Computed values

Crystal, Space group, Case, Method, Result
SnSiO₄, P2₁/c, "(010) surface plane, 6.8 Å thick", DFT (PBEsol), ⟨dNN⟩ 1.781 Å; film thickness t from the outermost nuclear positions 6.466 Å; shortest interatomic distance 1.676 Å
zinc-blende GaN, F-43m, "(110) surface, 11.3 Å film", DFT (PBE), ⟨dNN⟩ 1.933 Å; film thickness t from the outermost nuclear positions 9.717 Å; shortest interatomic distance 1.862 Å
MnFe₂Ni₃, P2/m, "(001) surface plane, 12.2 Å thick", DFT (PBEsol), ⟨dNN⟩ 2.436 Å; film thickness t from the outermost nuclear positions 10.28 Å; shortest interatomic distance 2.420 Å
tetragonal FeTe, P4/nmm, "sheet, 2 layers", PBE+D3(BJ), ⟨dNN⟩ 2.553 Å; thickness excluding van der Waals radii 10.09 Å; mean spacing of neighbouring layers 6.379 Å
MgZn₂O₃, Imm2, "(010) surface plane, 14.7 Å thick", DFT (PBE), ⟨dNN⟩ 1.961 Å; film thickness t from the outermost nuclear positions 12.98 Å; shortest interatomic distance 1.872 Å
HfZr₂Se₆, R3̄, "two-dimensional crystal, 1L", r²SCAN+D3(BJ), ⟨dNN⟩ 2.676 Å; thickness excluding van der Waals radii 3.125 Å; a 6.552 Å
MgSnN2, R3m, "(11-20) surface, 5.1 Å film", DFT (LDA), ⟨dNN⟩ 1.977 Å; film thickness t from the outermost nuclear positions 3.460 Å; shortest interatomic distance 1.926 Å
Sn2PtS3Se3, Cm, "sheet, 1 layer", rVV10, ⟨dNN⟩ 2.567 Å; thickness excluding van der Waals radii 3.280 Å; a 3.761 Å; unit-cell edge length b 19.45 Å